Simulation summary

formula & symmetry & case & theory & remark & result \\
\hline
ZrSc$_2$O & Cmmm & - & r²SCAN+D3(BJ) & - & density of states within about 0.4 eV of the Fermi energy 0.822 states/eV per atom \\
Rh$_4$LaSr$_2$Sb$_3$ & P$\bar{4}$m2 & - & r²SCAN-L & - & density of states within about 0.4 eV of the Fermi energy 0.652 states/eV per atom \\
Zn$_3$Cu$_4$ & I4/mmm & - & r²SCAN+rVV10 & - & density of states within about 0.4 eV of the Fermi energy 0.251 states/eV per atom \\
Hf3Ti2Sb3 & P63/mcm & Nb substituting for Ti, 12.5% Nb & HSE06 hybrid DFT & - & density of states within about 0.4 eV of the Fermi energy 0.607 states/eV per atom \\
Ni$_3$PtFe$_3$Mn & Imm2 & - & HSE12s & - & density of states within about 0.4 eV of the Fermi energy 0.301 states/eV per atom; spin polarisation near the Fermi level -32.35 %; largest local spin magnetic moment μ$_{spin}$ 4.019 μB \\
AgPdPt$_2$Sc$_4$ & R$\bar{3}$m & neutral Pt-on-Pd antisite defect, 32-atom cell & DFT (PBEsol) & - & density of states within about 0.4 eV of the Fermi energy 0.710 states/eV per atom \\
Rh$_3$Ir$_3$Mo$_2$ & P$\bar{6}$m2 & neutral N interstitial, 24-atom cell & AM05 & - & density of states within about 0.4 eV of the Fermi energy 0.783 states/eV per atom \\
Al$_3$GaN$_3$Sb & - & nanosheet & r²SCAN+D4 & doubtful & density of states within about 0.4 eV of the Fermi energy 0.125 states/eV per atom \\
SnPd$_{14}$Ti & P4/mmm & neutral vacant Pd site (site 2 of 5), 32-atom cell & r²SCAN+SOC & - & density of states within about 0.4 eV of the Fermi energy 0.953 states/eV per atom \\
IrCaP & P2$_1$3 & Au substituting for Ir, 1 in 8 & N12 & - & density of states within about 0.4 eV of the Fermi energy 0.329 states/eV per atom \\
V$_2$WNbS$_8$ & P3m1 & Ta substituting for Nb, 1 in 4 & HSE06+D3(BJ) & doubtful: the run may have ended in a false, metastable or unconverged electronic or spin state & density of states within about 0.4 eV of the Fermi energy 0.108 states/eV per atom; spin polarisation near the Fermi level -16.19 %; net spin magnetic moment per cell 9.856 μB \\
SnCu$_2$Au$_2$ & P4/mbm & neutral vacant Cu site, 30-atom cell & AM05 & - & density of states within about 0.4 eV of the Fermi energy 0.280 states/eV per atom \\
YSb$_4$Te$_7$ & P$\bar{3}$m1 & Bi substituting for Sb (3-fold site), 1 in 12 & DFT-LDA & - & density of states within about 0.4 eV of the Fermi energy 0.385 states/eV per atom \\
Zn$_2$Ag$_5$Mg & I4/mcm & neutral vacant Zn site, 32-atom cell & BLYP & - & density of states within about 0.4 eV of the Fermi energy 0.281 states/eV per atom \\
Zn$_3$Cu$_2$Rh$_2$ & R$\bar{3}$m & Ru substituting for Rh, 25% Ru & DFT (PBEsol) & - & density of states within about 0.4 eV of the Fermi energy 0.611 states/eV per atom \\
α-SnO & P4/nmm & - & r2SCAN meta-GGA & - & density of states within about 0.4 eV of the Fermi energy 0.035 states/eV per atom \\
MoP$_2$ & Cmc2$_1$ & Gd substituting for Mo, 1 in 12 & HSE12s & - & density of states within about 0.4 eV of the Fermi energy 0.162 states/eV per atom; spin polarisation near the Fermi level -6.25 %; net spin magnetic moment per cell 7.6 μB; largest local spin magnetic moment μ$_{spin}$ 7.084 μB \\
WMo3 & Pm-3n & - & BEEF-vdW & - & density of states within about 0.4 eV of the Fermi energy 0.630 states/eV per atom \\
Zr2PdAl3 & P63/mmc & - & GAM & - & density of states within about 0.4 eV of the Fermi energy 0.853 states/eV per atom \\
Sn$_3$Si$_5$CGe$_7$ & Cm & neutral vacant Ge site (site 1 of 7), 48-atom cell & rSCAN & - & density of states within about 0.4 eV of the Fermi energy 0.143 states/eV per atom \\
Fe6Ga2B & P31m & neutral Fe-on-Ga antisite, 27-atom cell & HISS & - & density of states within about 0.4 eV of the Fermi energy 0.221 states/eV per atom; spin polarisation near the Fermi level -47.30 %; net spin magnetic moment per cell 51.67 μB; largest local spin magnetic moment μ$_{spin}$ 3.195 μB \\
SrZn2In & R3m & neutral B interstitial, 32-atom cell & HSE12s & - & density of states within about 0.4 eV of the Fermi energy 0.411 states/eV per atom \\
Mo$_2$WZrS$_8$ & P$\bar{6}$m2 & neutral vacant S site (site 2 of 4), 36-atom cell & GFN1-xTB (tight binding) & doubtful: it relaxed to a cell whose proportions differ from the given one's by over 8% & density of states within about 0.4 eV of the Fermi energy 0.268 states/eV per atom \\
HfV4W4 & Imm2 & - & r2SCAN meta-GGA & - & density of states within about 0.4 eV of the Fermi energy 1.008 states/eV per atom; formation energy referenced to the I4/mmm phases of Hf$_5$W$_4$ and V$_5$W$_4$ 44.10 meV atom⁻¹ \\